Calculated properties

compound  symmetry  case  theory  remark  top optical phonon [cm⁻¹]
Ti2SnSe6  P-3m1, trigonal  at the lattice parameters of Hf2SnSe6  rVV10  without LO-TO splitting  238
LiAgGa2Se3Te  P1, triclinic  -  PET-MAD-S 1.6 (machine-learned potential)  without LO-TO splitting  335
ZrTaSnTe6  P3m1, trigonal  -  r2SCAN+D3(BJ)  without LO-TO splitting  227
MoN2F4  P-1, triclinic  under 1 GPa pressure  r2SCAN+rVV10  without LO-TO splitting  2418
Mg4PdAl  I422, tetragonal  -  LDA  without LO-TO splitting  349
Ba3Bi2Se6  R-3m, rhombohedral  at the lattice parameters of Sr3Bi2Se6  rVV10  without LO-TO splitting  189
Hg4S3Se  I4/mmm, tetragonal  -  HSE06  without LO-TO splitting  232
Sr2SeTe  P4/mmm, tetragonal  -  r2SCAN  without LO-TO splitting  152